When LiCaAgC4 (Cm) is calculated with r2SCAN, the heat of formation is 0.22 eV/atom.
When Ag3Cr2P2S10 (Cm, #8) is calculated with r²SCAN+rVV10, the heat of formation is -0.40 eV/atom.
When (SeS7)2(I2) (C2/m, #12) is calculated with r²SCAN+D4, the heat of formation is 0.04 eV/atom.
When Fe4Co8GaGe3 (Pm-3m, #221) is calculated with r2SCAN, the heat of formation is -0.23 eV/atom.
We ran r²SCAN+U on Fe2AsF3 (P-1, #2) and found that its heat of formation is -1.61 eV/atom.
We ran r2SCAN on Zr3Ti2Pt3 (P6_3/mcm, #193) and found that its heat of formation is -0.96 eV/atom.
When Ba2Cr3NiAs4 (C2/m, #12) is calculated with r2SCAN, the heat of formation is -0.72 eV/atom.
When HgPdF6 (R-3, #148) is calculated with r2SCAN, the heat of formation is -1.54 eV/atom.
We ran r²SCAN+U on Rb2MgVF6 (Fm-3m, #225) and found that its heat of formation is -3.32 eV/atom.
When Ra2PbSn2S5 (P-1, #2) is calculated with r²SCAN+rVV10, the heat of formation is -1.28 eV/atom.
We ran r2SCAN on Cd(OH)2 (cadmium(II) hydroxide) (Pmn2_1, #31) and found that its heat of formation is -1.14 eV/atom. Measurements on Cd(OH)2 (hexagonal, P-3m1) find a formation enthalpy of -561 kJ/mol, or -1.16 eV/atom (298 K).
We ran r2SCAN on LuY2H4 (P-3m1, #164) and found that its heat of formation is -0.62 eV/atom.